Simulation summary

Q: What does r²SCAN give for Al on Zn's site with added H near the interface of amorphous HfO2 on amorphous InGaZn4O7 (6.8 Å into the amorphous InGaZn4O7 from interface 1) (remark: one site in one model; not checked against measurements)?
A: The ΔE_pass relative to H₂ molecules, EF at mid-gap of a-InGaZn₄O₇ (negative = exothermic) is -0.87 eV.

Q: What does HSE give for Sn on Ga's site with added H near the interface of amorphous SiO2 on amorphous InGaZnO4 (0.2 Å into the amorphous InGaZnO4 from interface 1) (remark: one site in one model; not checked against measurements)?
A: The ΔE_pass relative to H₂ molecules, EF at mid-gap of a-InGaZnO₄ (negative = exothermic) is -1.72 eV.

Q: What does HISS give for missing O atom with 2 H atoms added, near the boundary of amorphous Al₂O₃ on amorphous InGaZnO₄ (in the amorphous InGaZnO₄, 6.4 Å away from interface 1) (remark: one site in one model; the defect moves or rebonds away from this site; a lower structure may be missing; the passivant doesn't stay bonded at the defect; its depth differs with its charge; not checked against measurements)?
A: The ΔE_pass relative to H₂ molecules, EF at mid-gap of a-InGaZnO₄ (negative = exothermic) is -3.19 eV.

Task: estimate the HSE result for a Si dangling bond (backed by three C) with added H near the interface of nitrided SiO2 on the polar faces of 4H-SiC (0.7 Å into the 4H-SiC from interface 1, the Si face, (0001), of 4H-SiC against nitrided SiO2) (remark: one site in one model; a lower structure may be missing; this method missed its lab check).
Answer: reaction energy of defect passivation against molecular H₂, with the Fermi level half the band gap above the 4H-SiC valence band edge (positive if endothermic, negative if exothermic) -1.59 eV